Simulation summary

Sc$_8$Ge$_3$PTe$_4$ (space group R-3m, #166) | r²SCAN | n(Sc 3d) per atom summed over filled states: 1.8 | occupied Sc 3d band center relative to the Fermi level: -2.50 eV | n(Ge 4s) per atom summed over filled states: 1.5 | occupied Ge 4s band center relative to the Fermi level: -8.44 eV | n(Ge 4p) per atom summed over filled states: 3.4 | occupied Ge 4p band center relative to the Fermi level: -1.97 eV